Computed values

Compound  Space group  System  Functional  Remark  Result
gaseous BF(OH2)  -  name: aquafluoroboron  binary-encounter-Bethe (BEB) theory on G0W0 levels//ωB97X-D3(BJ)  not checked against measurements  total electron ionization cross section at 100 eV 5.48 Å²; total electron ionization cross section at 200 eV 4.67 Å²; total electron ionization cross section at 500 eV 2.92 Å²; total electron ionization cross section at 1000 eV 1.82 Å²
wurtzite GaN with Zn on 16.7% of the cation sites and Si on 16.7% of the cation sites  -  (0001) film at +2% biaxial strain, one quasi-random Ga32Zn8Si8N48 cell, uniform polarization reversal through the layered hexagonal structure  DFT (PBEsol)  not checked against measurements  polarization reversal barrier 449.0 meV per formula unit; ΔE(reversed − initial), same dopant site occupancy 1.4 meV per formula unit; P_s along c (ΔP/2) 129.5 μC cm⁻²
one HCl molecule on free-standing monolayer h-BN with a triangular 16-atom hole (ten B and six N) whose 12 rim atoms are replaced by O  -  the relaxed defect's two sides differ, and one is called the upper, at the transition state for passing through  r²SCAN+rVV10  -  height of its centre of mass above the sheet's mid-plane -0.16 Å; in-plane separation between the molecular center of mass (COM) and the center of the defect 0.68 Å; acute angle between the line from the molecule's Cl to its H and the sheet's normal 87 degrees; molecular Bader charge -0.01 e; min. r(H_mol···O_sheet) 2.04 Å; molecular Cl-H bond length 1.287 Å
hydroxylated hexagonal La2O3(0001) (10.0 OH nm⁻²)  -  reaction O-H* + O-AlCl2* → (O)2AlCl* + HCl (later ligand exchange; following O-H* + AlCl3 → O-AlCl2* + HCl; the grafted Al is bonded to one O and one OH of the surface), 1.20 nm² supercell  ωB97M-V//r²SCAN+rVV10  r2SCAN+rVV10 missed its lab check on barriers; the initial surface has a lower form; the products lie above the transition state; the saddle covers only part of the step  E_a 0.25 eV
wurtzite GaN  P63mc  Fe on Ga's site next to Li on Ga's site, charge -1, spin 3, about Cs symmetry  DD-PBE0 on HSE06 geometries  a state with opposed spins is lower; not HSE06's ground state  net unpaired spin on all iron atoms combined 4.04 electrons; net unpaired spin on all gallium atoms combined 0.11 electrons; net unpaired spin on all lithium atoms combined 0.03 electrons; net unpaired spin on all nitrogen atoms combined 1.82 electrons
perovskite-phase SrZrO3 with Ge occupying 1 of the Zr sites in 8 formula units  -  P-1, cell relaxed at zero pressure, pseudocubic frame with a ≤ b ≤ c  DFT-LDA  the same calculation in PBEsol on the r2SCAN+rVV10 structure missed its lab check  ion-clamped dielectric constant in the a direction 4.62; ion-clamped dielectric constant along b 4.64; ε_∞ (E ∥ c) 4.65
a-GaZnO (Ga:Zn = 1:1)  -  O atom (bonded to 1 Ga and 2 Zn at 1.82 to 1.95 Å) (the lower in coupling of 2 such), melt-quench model no. 6, without defects  r²SCAN with semicore states  such values missed their lab check; a learned potential made the glass  ¹⁷O C_Q 5.49 MHz
bare a-Al2O3  -  ligand transfer O* + COCl2 → O-COCl* + Cl*, which hands Cl to a top Al atom (originally bonded to 3 O), 1.11 nm² supercell  ωB97M-V//r²SCAN+rVV10  not checked against measurements; a higher saddle may lie on the way; one patch of a glass that a learned potential made; the ligand ends on another atom; the saddle covers only a later part of the step  energy barrier from the adsorbed state 0.60 eV; ΔE_TS (relative to the separated reactants) -0.95 eV
gas-phase ligand exchange between Ni(CH3)Cl and Al(CH3)3 to form Ni(CH3)2 and Al(CH3)2Cl  -  -  ωB97M-V//ωB97X-D3(BJ)  not checked against measurements; a ground state's spin is unsure  reaction enthalpy ΔH_r (298 K) -3.0 kJ mol⁻¹; molar Gibbs energy change on reaction at 100 °C and a pressure of 1 bar -3.9 kJ mol⁻¹; molar Gibbs energy change on reaction at 200 °C and a pressure of 1 bar -4.4 kJ mol⁻¹; molar Gibbs energy change on reaction at 300 °C and a pressure of 1 bar -4.9 kJ mol⁻¹; molar Gibbs energy change on reaction at 400 °C and a pressure of 1 bar -5.4 kJ mol⁻¹
an O vacancy with added 2 H near the interface of SiO2 on Si(001) (model 2)  -  0.2 Å into the amorphous SiO2 from interface 1  HISS  one site in one model; one charge is only metastable; the same calculation in HSE06 missed its lab check  thermodynamic transition level ε(+2/+1) relative to the Si valence band maximum -0.30 eV; thermodynamic transition level ε(+2/0) relative to the Si valence band maximum -0.96 eV; thermodynamic transition level ε(+1/0) relative to the Si valence band maximum -1.62 eV
diamond-cubic Ge  Fd-3m  Pd on Ge's site, at the measured lattice, charge -2, atom: Ge with 1 Pd at 2.38 Å and 3 Ge at 2.43 to 2.46 Å, 2.4 Å from the defect  r²SCAN ΔSCF  such values missed their lab check; the ground state's spin is unsure; one k-point can split like atoms by about 0.3 eV  Ge 2p BE shift vs. pristine crystal -1.06 eV; initial-state term of ΔE_B(Ge 2p) (defective minus perfect crystal) -1.01 eV; final-state relaxation contribution to the Ge 2p BE shift from the perfect-lattice value -0.05 eV
SiH2CH3_ad on the NiSi(111) facet terminated by both Ni and Si in the presence of 7.8 preadsorbed nickel atoms per nm²  -  supercell area of 1.16 nm²  rev-vdW-DF2  this method missed its lab check on clean surfaces; a bond is so stretched that an adsorbate may be little more than its pieces; an adsorbed state may be short-lived  reaction energy to form it from the gases CH4, SiH4 and H2 -1.50 eV; ΔE_ads relative to the clean surface (positive = weaker adsorption) -0.77 eV
Pb-doped 3C-SiC (F-43m) with 3.12% of the C sites substituted (1.5×10²¹ cm⁻³)  -  without spin-orbit coupling, periodic arrangement of neutral dopant atoms, undoped bulk r2SCAN cell dimensions  HSE06 on r²SCAN geometries  not checked against measurements  zone-folding-corrected conduction-band group velocity relative to the undoped band's, at the Fermi level that one electron per dopant would give 1.03; spectral weight retained by the unfolded CB at the energy that one electron per dopant would fill it to 80 %; Pb character of the conduction band at the Fermi level corresponding to one electron per dopant 5.5 %; wavefunction weight of the undoped conduction band on the replaced atom, at the nominal Fermi level for one electron per impurity atom 0.9 %
a-InZnO (In:Zn = 1:5)  -  Zn atom (bonded to 4 O; 2.69 Å from the defect) at an O vacancy holding two H (charge 0; as two H on metals; the missing O was bonded to 2 In and 2 Zn; nearest metals Zn at 1.9 Å, In at 2.2 Å, In at 2.5 Å, Zn at 2.7 Å and Zn at 3.6 Å)  HSE06 on r²SCAN geometries  such values missed their lab check; a learned potential made the glass; the sign means little, as η is near 1  ⁶⁷Zn quadrupole coupling constant (C_Q) -26.7 MHz
adsorbate-free RuAl(110)  -  ordered monolayer of the phosphonic acid C10H6F17O3P (R-PO(OH)2 → RPO3H* + ½ H2, R = 1H,1H,2H,2H-perfluorodecyl), 2.28 molecules/nm², 2 per cell  optB88-vdW on rev-vdW-DF2 geometries  this kind of calculation missed its lab check; r2SCAN+rVV10's magnetism here may be an artefact; such changes were mostly too negative; noisy by about 0.05 eV  ΔWF upon coating -1.35 eV
Sn  I41/amd  β-Sn structure, shear on the (010) plane in the [100] direction, all other stress components relaxed  r2SCAN meta-GGA  -  true shear stress τ at γ = 1.4% 0.42 GPa; true shear stress τ at γ = 3.5% 1.05 GPa; true shear stress τ at γ = 7% 1.99 GPa; true shear stress τ at γ = 10.5% 2.73 GPa; true shear stress τ at γ = 12.2% 2.97 GPa; true shear stress τ at γ = 14% 3.13 GPa
the gas-phase ligand exchange Sn(CH3)4 + BH3 → SnH(CH3)3 + BH2CH3  -  -  PW6B95-D3(BJ)//ωB97X-D3(BJ)  not checked against measurements  reaction enthalpy ΔH_r (298 K) -33.5 kJ mol⁻¹
palladium at the coincidence-site-lattice interface between copper (111) and tantalum-terminated rock-salt TaN(111)  -  one solute per 0.72 nm² of interface, lattice-matched at 13:9 surface cells with a 13.9° twist, mismatch strain of -2.3% and -2.3% taken up by TaN  r2SCAN meta-GGA  not checked against measurements; an idealized interface, with no sites tried inside the TaN; the partner has distorted; the conductor would break within itself first  free-surface segregation energy of a solute from a substitutional site in bulk Cu to the TaN fracture surface (negative if bound) -0.72 eV
interstitial N in the subsurface of Si/Ti-terminated TiSi(210)  -  axes b < c < a, the most weakly bound atom of an adsorbed layer of 5.1 N atoms/nm² (5 per cell), with the others left on the surface, most stable site up to 2.15 Å deep  r²SCAN+rVV10 on rescaled rev-vdW-DF2 geometries  the same calculation in rev-vdW-DF2 missed its lab check on pure metals  energy relative to the adsorbed state N* 0.35 eV
(101) face of alpha-cristobalite SiO2 carrying 4.9 hydroxyls per square nanometre as single silanols  -  C atom (in C8H22HfN3; bonded to 2 H, N and C; one of 4 alike) of the adsorbed product of the step O-Hf(NEt2)3* + NH3 → O-Hf(NH2)(NEt2)2* + HNEt2 (earlier: Hf(NEt2)4 binds at O-H and loses NEt2 as HNEt2), adsorbed at a surface density of 0.61 × 10¹⁴ per cm²  r²SCAN ΔSCF on r²SCAN+rVV10 geometries  not checked against measurements; the product may have lower forms  core-level C 1s binding-energy shift (relative to C bonded to 2 H, N and C in gaseous Hf(NEt2)4, a mean over 8 such atoms) 0.08 eV; initial-state part of the C 1s shift (relative to C bonded to 2 H, N and C in gaseous Hf(NEt2)4, a mean over 8 such atoms) 0.41 eV; final-state (screening) part of the C 1s shift (relative to C bonded to 2 H, N and C in gaseous Hf(NEt2)4, a mean over 8 such atoms) -0.33 eV
the product complex of the gas-phase ligand exchange Ti(CH3)Cl3 + Al(C2H5)3 → Ti(C2H5)Cl3 + Al(C2H5)2(CH3)  -  singlet  ωB97X-D3(BJ)  -  entropy minus the summed entropies of the isolated reactants, all at 1 bar and 298 K -170.2 J/(mol K); bond length d_Cl–Al of the additional bond between the two reacting species 2.62 Å; Mayer bond index of the additional Cl–Al bond joining the two reactants 0.24; overall charge on the first reactant's atoms by Hirshfeld (stockholder) partitioning -0.03 e
Co atom inserted into amorphous Y2Si2O7  -  q = 0, ensemble mean over amorphous models, lowest-energy site in each  HSE06 on r²SCAN geometries  not checked against measurements; a learned potential made the glass; the glass settled further in some cells  E_sol vs. isolated Co atom -0.79 eV
a-GaZnO (Ga:Zn = 2:1)  -  O atom (bonded to 1 Ga and 2 Zn; 2.66 Å from the defect) at an O vacancy (charge +2; the missing O was bonded to 2 Ga and 1 Zn; nearest metals Zn at 1.8 Å, Ga at 2.1 Å, Ga at 2.6 Å, Zn at 3.0 Å and Ga at 3.3 Å)  LAK on r²SCAN geometries  such values missed their lab check; a learned potential made the glass  ¹⁷O C_Q 4.51 MHz
a C vacancy near the interface of nitrided SiO2 on the polar faces of 4H-SiC  -  3.8 Å into the 4H-SiC from interface 1, the Si face, (0001), of 4H-SiC against nitrided SiO2, at a site bonded to 4 Si  r2SCAN meta-GGA  one site in one model; the same calculation in HSE06 missed its lab check  effective correlation energy U (negative for negative-U behavior), charge state +1 0.28 eV; effective correlation energy U (negative for negative-U behavior), charge state 0 0.85 eV; effective correlation energy U (negative for negative-U behavior), charge state -1 -0.10 eV